formula	space group	case	expt.	theory	remark	result
hexagonal gadolinium oxide	-	-	Gd2O3 (bixbyite, Ia-3): band gap 5.3 eV	PBEsol	-	calculated band gap Eg 3.00 eV
As2In2Sr	P63/mmc	under uniaxial strain of -3.6% in the [11-20] direction	-	HSE06	-	calculated band gap Eg 0.45 eV
Ba2O6TiZr	Pmm2	under uniaxial strain of +0.75% in the [001] direction	-	WC	-	calculated direct gap Eg,dir 2.709 eV
HfN2Zr	R3m	-	-	r2SCAN	-	mean atomic volume 14.9 A^3/atom
CdI2-type magnesium iodide	-	+1.2% (0001) biaxial strain	-	CHGNet 0.3.0+D3(BJ) (machine-learned potential)	-	lowest q = 0 optical phonon frequency ν_opt (minus sign if imaginary) 44.84 1/cm
In2AlAsSb2	P3m1	-	-	PBEsol	-	mean atomic volume 30.6 A^3/atom
HfO8TiZr2	P-42m	-	-	PBE	doubtful	average electron effective mass 1.91 m₀
NbO6RuSr2	P4/mmm	-1.5% (001) biaxial strain	-	PBE	-	mean atomic volume 12.7 A^3/atom
CoGe2Ir3Si2	P4mm	-	-	PET-OMat-S (machine-learned potential)	without LO-TO splitting	highest Γ-point phonon frequency 316 1/cm
PbSiO3 (lead metasilicate)	Pm-3m	+0.8% (111) biaxial strain	-	PBE	doubtful	calculated band gap Eg 1.11 eV
PtSe6Sn2	P-3m1	under uniaxial strain of +2.4% in the [11-20] direction	-	PET-MAD-S 1.6+D3(BJ) (machine-learned potential)	-	mean atomic volume 24.5 A^3/atom
W2MoGe3Si3	I4mm	-1% biaxial strain in the (001) plane	-	r2SCAN	-	D(E) averaged from about 0.2 eV below to about 0.2 eV above EF 0.129 states/eV per atom; strain energy Es 4.526 meV per atom; average in-plane stress (σxx + σyy)/2 (tensile > 0) -4.947 GPa